DFT results

Ba2PdIn2 in C2/m by r2SCAN meta-GGA -> spectral width of the indefinite-permittivity range 0.00 eV, mean ε2 over 800–2500 nm (interband only, no Drude term) 28
tetragonal Ga₄ZnRh₃Ca₂ in P4̄m2 by r2SCAN meta-GGA -> spectral width of the indefinite-permittivity range 0.00 eV, mean ε2 over 800–2500 nm (interband only, no Drude term) 50
tetragonal Al₂Cu₂Ca in I4/mmm by r2SCAN meta-GGA -> spectral width of the indefinite-permittivity range 0.00 eV, mean ε2 over 800–2500 nm (interband only, no Drude term) 30
orthorhombic Zn₄Au₃Cu₄ in Immm by r2SCAN meta-GGA -> spectral width of the indefinite-permittivity range 0.00 eV, mean ε2 over 800–2500 nm (interband only, no Drude term) 31